Calculated properties

rev-vdW-DF2 gives pyrite-type SiP2 [Pa-3] a maximum phonon frequency without non-analytical term correction (NAC) of 466 1/cm, a zero-point vibrational energy of 0.056 eV atom⁻¹ and a S_vib at 298 K per mole of formula units of 59.4 J/(mol K).